DFT results

LDA+U predicts that Mo2WO9 (space group Cmmm) (remark: doubtful: the cell and its end members may not have kept one structure) has an energy of mixing from WO3 and MoO3 in the P6/mmm structure of 0.786 meV/atom.